Simulation summary

Task: estimate the DFT-PBEsol result for a perfect crystal of fcc Cu (pulled normal to (001) at 0 K with the lateral lattice held and no shear, in its smallest cell, which allows no slip, tension positive).
Answer: normal stress at 0% strain 0.0 GPa, normal stress at 3% strain 5.6 GPa, normal stress at 6% strain 10.5 GPa, normal stress at 9% strain 14.6 GPa, normal stress at 12% strain 18.0 GPa and normal stress at 15% strain 20.8 GPa